{"formula": "Zr3Pt3ZnGa2", "sg": "Amm2", "xc": "SG4", "remark": "doubtful: it includes the strain energy of another functional's geometry", "E_mix (ref. ZrPtGa and ZrPtZn, both P-62m) [meV/atom]": -5.049}